Computed values

| formula | case | functional | remark | ΔEB(Zn 1s, initial state) with respect to the pristine-film Zn average [eV] | initial-state contribution to the Zn 1s binding energy shift, referenced to the same atom with no defect present [eV] |
|---|---|---|---|---|---|
| amorphous multicomponent oxide with In, Ga and Zn cations in a mole ratio of 5:1:3 | Zn atom (bonded to 4 O; 2.62 Å from the defect) at interstitial H (charge -1; as H on metal; nearest metals Zn at 1.7 Å, In at 1.9 Å, Zn at 2.6 Å, In at 3.2 Å and In at 3.3 Å) | r²SCAN | not checked against measurements; a learned potential made the glass; usually not the lowest form at this charge; includes a lasting rearrangement of the glass; without the cell's charged background, about 0.2 eV higher per unit of positive charge; with the core hole its sign may differ | -0.28 | -0.46 |
| amorphous Ga-Zn mixed oxide with a molar Ga-to-Zn ratio of 1:5 | Zn atom (neighbours O at 1.90, 1.92, 1.92 and 2.03 Å; nearest metal Zn at 2.88 Å; 2.3 Å from the defect) at interstitial H (charge +1; as a hydroxyl; nearest metals Zn at 2.3 Å, Zn at 2.3 Å, Zn at 2.4 Å, Zn at 2.6 Å and Zn at 2.9 Å) | r²SCAN | not checked against measurements; a learned potential made the glass; without the cell's charged background, about 0.2 eV higher per unit of positive charge; with the core hole its sign may differ | -0.16 | 0.40 |
| amorphous In-Zn mixed oxide with a molar In-to-Zn ratio of 1:2 | Zn atom (bonded to 4 O; 1.72 Å from the defect) at an O vacancy (charge +2; the missing O was bonded to 2 In and 2 Zn; nearest metals Zn at 1.7 Å, In at 2.2 Å, In at 2.3 Å, Zn at 2.9 Å and Zn at 3.2 Å) | r²SCAN | not checked against measurements; a learned potential made the glass; without the cell's charged background, about 0.2 eV higher per unit of positive charge; with the core hole its sign may differ | 0.24 | -0.06 |
| amorphous multicomponent oxide with In, Ga and Zn cations in a mole ratio of 2:1:3 | Zn atom (bonded to 4 O; 3.47 Å from the defect) at interstitial H (charge -1; as a hydroxyl; nearest metals Zn at 2.5 Å, Ga at 2.7 Å, Zn at 2.7 Å, In at 2.9 Å and In at 2.9 Å) | r²SCAN | not checked against measurements; a learned potential made the glass; it may ionize in a larger cell; metals trap two of the electrons, and in HSE06 such forms are almost never as stable as charge +1; includes a lasting rearrangement of the glass; without the cell's charged background, about 0.2 eV higher per unit of positive charge; with the core hole its sign may differ | -0.15 | -0.04 |
| amorphous In-Zn mixed oxide with a molar In-to-Zn ratio of 1:5 | Zn atom (bonded to 4 O; 3.63 Å from the defect) at an O vacancy (charge 0; the missing O was bonded to 1 In and 3 Zn; nearest metals Zn at 1.7 Å, In at 1.8 Å, Zn at 2.1 Å, Zn at 2.2 Å and Zn at 3.2 Å) | r²SCAN | not checked against measurements; a learned potential made the glass; includes a lasting rearrangement of the glass; with the core hole its sign may differ | 0.28 | 0.10 |
| amorphous multicomponent oxide with In, Ga and Zn cations in a mole ratio of 1:3:2 | Zn atom (bonded to 4 O; 3.89 Å from the defect) at interstitial H (charge -1; as H on metal; nearest metals Zn at 1.6 Å, Ga at 1.9 Å, Ga at 2.7 Å, Zn at 2.7 Å and Zn at 3.6 Å) | r²SCAN | not checked against measurements; a learned potential made the glass; usually not the lowest form at this charge; without the cell's charged background, about 0.2 eV higher per unit of positive charge; with the core hole its sign may differ | -0.17 | -0.20 |
| amorphous Ga-Zn oxide (Ga:Zn = 5:1) | Zn atom (bonded to 4 O; 3.07 Å from the defect) at interstitial H (charge +1; as a hydroxyl; nearest metals Ga at 2.3 Å, Zn at 2.3 Å, Ga at 2.6 Å, Ga at 2.7 Å and Ga at 2.8 Å) | r²SCAN | not checked against measurements; a learned potential made the glass; includes a lasting rearrangement of the glass; without the cell's charged background, about 0.2 eV higher per unit of positive charge; with the core hole its sign may differ | -0.15 | -0.15 |
| amorphous In-Ga-Zn oxide (In:Ga:Zn = 1:1:4) | Zn atom (bonded to 4 O; 3.24 Å from the defect) at interstitial H (charge -1; as H on metal; nearest metals In at 1.8 Å, In at 2.1 Å, Zn at 2.2 Å, Zn at 2.4 Å and Zn at 3.2 Å) | r²SCAN | not checked against measurements; a learned potential made the glass; usually not the lowest form at this charge; without the cell's charged background, about 0.2 eV higher per unit of positive charge; with the core hole its sign may differ | -0.07 | -0.11 |
| amorphous In-Zn oxide (In:Zn = 1:3) | Zn atom (bonded to 4 O; to 3 O without the defect; 3.62 Å from the defect) at an O vacancy with one H 2.1 Å away (charge -1; as H on metal; the missing O was bonded to 2 In and 2 Zn; the metals nearest to the vacant site are Zn at 1.7 Å, In at 2.0 Å, Zn at 2.3 Å, In at 2.6 Å and Zn at 2.6 Å) | r²SCAN | not checked against measurements; a learned potential made the glass; it may ionize in a larger cell; metals trap two of the electrons, and in HSE06 such forms are almost never as stable as charge +1; without the cell's charged background, about 0.2 eV higher per unit of positive charge; with the core hole its sign may differ | 0.40 | -0.24 |
| amorphous Ga-Zn mixed oxide with a molar Ga-to-Zn ratio of 1:2 | Zn atom (bonded to 4 O; 2.46 Å from the defect) at interstitial H (charge -1; as a hydroxyl; nearest metals Zn at 2.5 Å, Ga at 2.5 Å, Zn at 2.6 Å, Ga at 2.7 Å and Zn at 2.8 Å) | r²SCAN | not checked against measurements; a learned potential made the glass; it may ionize in a larger cell; metals trap two of the electrons, and in HSE06 such forms are almost never as stable as charge +1; without the cell's charged background, about 0.2 eV higher per unit of positive charge; with the core hole its sign may differ | 0.01 | 0.33 |
| amorphous multicomponent oxide with In, Ga and Zn cations in a mole ratio of 5:1:6 | Zn atom (bonded to 4 O; 3.34 Å from the defect) at interstitial H (charge -1; as H on metal; nearest metals Zn at 1.7 Å, In at 1.9 Å, Zn at 2.2 Å, Zn at 3.3 Å and In at 3.5 Å) | r²SCAN | not checked against measurements; a learned potential made the glass; usually not the lowest form at this charge; without the cell's charged background, about 0.2 eV higher per unit of positive charge; with the core hole its sign may differ | -0.17 | -0.13 |
| amorphous In-Zn mixed oxide with a molar In-to-Zn ratio of 1:1 | Zn atom (bonded to 5 O; to 4 O without the defect; 3.34 Å from the defect) at an O vacancy (charge +2; the missing O was bonded to 2 In and 2 Zn; nearest metals In at 2.1 Å, In at 2.2 Å, Zn at 2.4 Å, Zn at 2.7 Å and Zn at 3.3 Å) | r²SCAN | not checked against measurements; a learned potential made the glass; without the cell's charged background, about 0.2 eV higher per unit of positive charge; with the core hole its sign may differ | 0.04 | -0.20 |
| amorphous multicomponent oxide with In, Ga and Zn cations in a mole ratio of 1:4:1 | Zn atom (bonded to 4 O; 3.73 Å from the defect) at an O vacancy (charge 0; the missing O was bonded to 3 Ga; nearest metals Ga at 1.2 Å, Ga at 1.7 Å, Ga at 3.0 Å, Zn at 3.1 Å and Ga at 3.5 Å) | r²SCAN | not checked against measurements; a learned potential made the glass; with the core hole its sign may differ | -0.09 | 0.03 |
| amorphous Ga-Zn mixed oxide with a molar Ga-to-Zn ratio of 2:1 | Zn atom (bonded to 4 O; to 5 O without the defect; 2.37 Å from the defect) at an O vacancy holding one H (charge +1; as H on metal; the missing O was bonded to 2 Ga and 1 Zn; nearest metals Ga at 1.6 Å, Zn at 2.4 Å, Ga at 2.4 Å, Ga at 3.1 Å and Ga at 3.1 Å) | r²SCAN | not checked against measurements; a learned potential made the glass; without the cell's charged background, about 0.2 eV higher per unit of positive charge; with the core hole its sign may differ | -0.23 | 0.44 |
| amorphous Ga-Zn mixed oxide with a molar Ga-to-Zn ratio of 1:1 | Zn atom (bonded to 4 O; 3.57 Å from the defect) at interstitial H (charge +1; as a hydroxyl; nearest metals Ga at 2.4 Å, Zn at 2.6 Å, Ga at 3.2 Å, Zn at 3.4 Å and Zn at 3.6 Å) | r²SCAN | not checked against measurements; a learned potential made the glass; includes a lasting rearrangement of the glass; without the cell's charged background, about 0.2 eV higher per unit of positive charge; with the core hole its sign may differ | -0.23 | 0.12 |
| amorphous In-Zn oxide (In:Zn = 2:1) | Zn atom (bonded to 4 O; 3.85 Å from the defect) at an O vacancy (charge 0; the missing O was bonded to 3 In; nearest metals In at 1.7 Å, In at 2.1 Å, In at 3.4 Å, In at 3.6 Å and In at 3.8 Å) | r²SCAN | not checked against measurements; a learned potential made the glass; it may ionize in a larger cell; with the core hole its sign may differ | -0.06 | -0.05 |
| amorphous multicomponent oxide with In, Ga and Zn cations in a mole ratio of 2:1:2 | Zn atom (neighbours O at 1.94, 1.98, 2.04 and 2.18 Å; nearest metal In at 3.04 Å; 2.11 Å from the defect) at an O vacancy (charge +2; the missing O was bonded to 2 In, 1 Ga and 1 Zn; nearest metals Ga at 1.6 Å, Zn at 2.1 Å, In at 2.6 Å, In at 2.8 Å and Zn at 3.4 Å) | r²SCAN | not checked against measurements; a learned potential made the glass; without the cell's charged background, about 0.2 eV higher per unit of positive charge; with the core hole its sign may differ | 0.46 | 0.68 |
| amorphous multicomponent oxide with In, Ga and Zn cations in a mole ratio of 1:1:2 | Zn atom (bonded to 4 O; to 3 O without the defect; 3.65 Å from the defect) at an O vacancy (charge +2; the missing O was bonded to 4 Zn; nearest metals Zn at 2.2 Å, Zn at 2.5 Å, Zn at 2.6 Å, Ga at 3.3 Å and Ga at 3.6 Å) | r²SCAN | not checked against measurements; a learned potential made the glass; without the cell's charged background, about 0.2 eV higher per unit of positive charge; with the core hole its sign may differ | 0.42 | -0.14 |
| amorphous multicomponent oxide with In, Ga and Zn cations in a mole ratio of 1:3:6 | Zn atom (bonded to 4 O; 3.42 Å from the defect) at interstitial H (charge -1; as a hydroxyl; nearest metals Zn at 2.5 Å, Ga at 2.5 Å, Zn at 2.5 Å, Ga at 2.7 Å and Zn at 3.0 Å) | r²SCAN | not checked against measurements; a learned potential made the glass; metals trap two of the electrons, and in HSE06 such forms are almost never as stable as charge +1; includes a lasting rearrangement of the glass; without the cell's charged background, about 0.2 eV higher per unit of positive charge; with the core hole its sign may differ | 0.32 | 0.03 |
| amorphous InGaZnO₄ quenched at 270 K/ps | Zn atom (with a share of the trapped electrons; neighbours O at 2.01, 2.02 and 2.26 Å; nearest metal Zn at 2.84 Å; 1.58 Å from the defect) at an O vacancy with one H 2.3 Å away (charge -1; as H on metal; the missing O was bonded to 2 In and 2 Zn; the metals nearest to the vacant site are Zn at 1.6 Å, In at 1.8 Å, Zn at 1.9 Å, In at 2.3 Å and Ga at 3.4 Å) | r²SCAN | not checked against measurements; a learned potential made the glass; it may ionize in a larger cell; metals trap two of the electrons, and in HSE06 such forms are almost never as stable as charge +1; without the cell's charged background, about 0.2 eV higher per unit of positive charge; with the core hole its sign may differ | 0.78 | 0.77 |
| amorphous multicomponent oxide with In, Ga and Zn cations in a mole ratio of 3:2:1 | Zn atom (bonded to 4 O and 1 H; to 4 O without the defect; 2.00 Å from the defect) at interstitial H (charge -1; as H on metal; nearest metals In at 1.8 Å, Ga at 2.0 Å, Zn at 2.0 Å, Ga at 2.8 Å and Ga at 3.1 Å) | r²SCAN | not checked against measurements; a learned potential made the glass; usually not the lowest form at this charge; without the cell's charged background, about 0.2 eV higher per unit of positive charge; with the core hole its sign may differ | 0.20 | 0.05 |
| amorphous In-Ga-Zn oxide (In:Ga:Zn = 10:1:1) | Zn atom (bonded to 5 O; 3.24 Å from the defect) at interstitial H (charge -1; as a hydroxyl; nearest metals Ga at 2.4 Å, In at 2.6 Å, In at 2.7 Å, In at 2.7 Å and In at 3.2 Å) | r²SCAN | not checked against measurements; a learned potential made the glass; metals trap two of the electrons, and in HSE06 such forms are almost never as stable as charge +1; includes a lasting rearrangement of the glass; without the cell's charged background, about 0.2 eV higher per unit of positive charge; with the core hole its sign may differ | 0.67 | 0.54 |
| amorphous In-Ga-Zn oxide (In:Ga:Zn = 1:2:1) | Zn atom (bonded to 4 O and 1 H; to 4 O without the defect; 1.99 Å from the defect) at an O vacancy holding one H (charge +1; as H on metal; the missing O was bonded to 2 Ga and 1 Zn; nearest metals Ga at 1.7 Å, Zn at 2.2 Å, Ga at 2.9 Å, Ga at 3.0 Å and Zn at 3.3 Å) | r²SCAN | not checked against measurements; a learned potential made the glass; includes a lasting rearrangement of the glass; without the cell's charged background, about 0.2 eV higher per unit of positive charge; with the core hole its sign may differ | 0.72 | 0.58 |
| amorphous multicomponent oxide with In, Ga and Zn cations in a mole ratio of 3:1:1 | Zn atom (bonded to 4 O; 3.23 Å from the defect) at interstitial H (charge +1; as a hydroxyl; nearest metals In at 2.6 Å, In at 2.6 Å, In at 2.6 Å, Ga at 2.7 Å and In at 2.8 Å) | r²SCAN | not checked against measurements; a learned potential made the glass; includes a lasting rearrangement of the glass; without the cell's charged background, about 0.2 eV higher per unit of positive charge; with the core hole its sign may differ | -0.51 | -0.02 |